Mn2CdZn (Fm-3m) was studied in r2SCAN, where its ρ_calc equals 7.41 g/cm^3, its E_compound − E_competing phases equals 97 meV atom⁻¹, its atomisation energy per atom equals 2.22 eV per atom and its DOS at E_F equals 0.40 per eV per atom. Within r2SCAN+rVV10, LiBr (P63/mmc, #194) is found to have a ρ_calc of 3.59 g/cm^3, an E_compound − E_competing phases of 10 meV atom⁻¹ and an atomisation energy per atom of 3.28 eV per atom. As measured, LiBr (Fm-3m) has a density of 3.47 g/cm³ (given as specific gravity) and a cohesive energy of 149.7 kcal/mol, or 3.246 eV per atom (298 K). Within r2SCAN, BaYScZrO6 (R3, #146) is found to have a ρ_calc of 5.48 g/cm^3, an E_compound − E_competing phases of 75 meV atom⁻¹ and an atomisation energy per atom of 6.95 eV per atom. Within r2SCAN, KTaS4 (P31, #144) is found to have a ρ_calc of 2.62 g/cm^3, an E_compound − E_competing phases of 56 meV atom⁻¹ and an atomisation energy per atom of 4.48 eV per atom. Pt3Ge5 (P4/mmm, #123) was studied in r2SCAN, where its ρ_calc equals 10.81 g/cm^3, its E_compound − E_competing phases equals 298 meV atom⁻¹, its atomisation energy per atom equals 4.64 eV per atom and its DOS at E_F equals 0.48 per eV per atom. Within r2SCAN, Ba3IrO5 (Pnnm, #58) is found to have a ρ_calc of 7.57 g/cm^3, an E_compound − E_competing phases of -1 meV atom⁻¹, an atomisation energy per atom of 5.34 eV per atom and a DOS at E_F of 0.21 per eV per atom. Within r2SCAN+rVV10, GeSe2 (P-3m1) is found to have a ρ_calc of 5.55 g/cm^3, an atomisation energy per atom of 3.33 eV per atom and a DOS at E_F of 0.075 per eV per atom. Experiment gives GeSe2 (amorphous) a density of 4.16 g/cm³ (293 K). Experiment gives GeSe2 (phase not stated) a cohesive energy of 3.14 eV per atom (heats of formation). Within r2SCAN, La5V12Al14 (P-4m2, #115) is found to have a ρ_calc of 4.76 g/cm^3, an atomisation energy per atom of 4.23 eV per atom and a DOS at E_F of 0.675 per eV per atom. Li4Cu5AuAs2Cl2 (I4/mmm, #139) was studied in r2SCAN, where its ρ_calc equals 5.79 g/cm^3, its atomisation energy per atom equals 3.43 eV per atom and its DOS at E_F equals 0.278 per eV per atom. Within r2SCAN+rVV10, V2O5 (Pnma) is found to have a ρ_calc of 3.49 g/cm^3 and an atomisation energy per atom of 5.91 eV per atom. When V2O5 (Pmmn) is measured, the cohesive energy is 5.68 eV per atom (atomization enthalpy at 298 K, from measured heats, thermochemical cycle). When V2O5 (orthorhombic, Pmmn) is measured, the density is 3.35 g/cm³ (theoretical density). MgZrWN4 (P4122, #91) (spin-unpolarized) was studied in r2SCAN, where its ρ_calc equals 6.96 g/cm^3 and its atomisation energy per atom equals 6.03 eV per atom. K2NiC25N(PF6)F4 (P1, #1) was studied in r2SCAN+rVV10, where its ρ_calc equals 2.16 g/cm^3, its E_compound − E_competing phases equals 96 meV atom⁻¹ and its atomisation energy per atom equals 6.33 eV per atom. Within r2SCAN, VCr3Ru4Pt3Be3 (Pmm2, #25) is found to have a ρ_calc of 11.73 g/cm^3, an E_compound − E_competing phases of 125 meV atom⁻¹, an atomisation energy per atom of 5.21 eV per atom and a DOS at E_F of 0.54 per eV per atom. Within r2SCAN, CaScCF (P63mc, #186) is found to have a ρ_calc of 2.99 g/cm^3 and an atomisation energy per atom of 5.44 eV per atom. Re4MnAlB2 (P-6m2, #187) was studied in r2SCAN, where its ρ_calc equals 14.01 g/cm^3, its E_compound − E_competing phases equals 274 meV atom⁻¹, its atomisation energy per atom equals 6.23 eV per atom and its DOS at E_F equals 0.55 per eV per atom. Sr2Zn2TiN4 (Pbcn, #60) was studied in r2SCAN, where its ρ_calc equals 5.33 g/cm^3, its E_compound − E_competing phases equals 70 meV atom⁻¹ and its atomisation energy per atom equals 4.26 eV per atom. Li4InO2 (R-3m, #166) (spin-unpolarized) was studied in r2SCAN, where its ρ_calc equals 3.72 g/cm^3, its atomisation energy per atom equals 3.70 eV per atom and its DOS at E_F equals 0.074 per eV per atom. Within rev-vdW-DF2, Cs2BaTiSe5 (Pnma, #62) is found to have a ρ_calc of 4.11 g/cm^3 and an E_compound − E_competing phases of 99 meV atom⁻¹. BaSrGa2Se5 (Pbca, #61) was studied in r2SCAN, where its ρ_calc equals 4.94 g/cm^3, its E_compound − E_competing phases equals 34 meV atom⁻¹ and its atomisation energy per atom equals 3.95 eV per atom. CuZn2MnInO5 (R3m) was studied in r2SCAN+U, where its ρ_calc equals 5.75 g/cm^3 and its E_compound − E_competing phases equals 38 meV atom⁻¹. BaZnSbTe4 (Pccm) was studied in r2SCAN, where its ρ_calc equals 5.12 g/cm^3, its E_compound − E_competing phases equals 45 meV atom⁻¹ and its atomisation energy per atom equals 2.95 eV per atom. Within r2SCAN, Dy2PdGeO6 (P21/c, #14) is found to have a ρ_calc of 7.49 g/cm^3 and an E_compound − E_competing phases of 41 meV atom⁻¹. ReIr2 (I41/amd) was studied in r2SCAN, where its ρ_calc equals 22.06 g/cm^3, its E_compound − E_competing phases equals 87 meV atom⁻¹, its atomisation energy per atom equals 7.43 eV per atom and its DOS at E_F equals 0.69 per eV per atom. Within r2SCAN, Gd3Nb4O3 (I4/mmm) is found to have a ρ_calc of 9.09 g/cm^3, an E_compound − E_competing phases of 134 meV atom⁻¹, an atomisation energy per atom of 6.36 eV per atom and a DOS at E_F of 0.65 per eV per atom.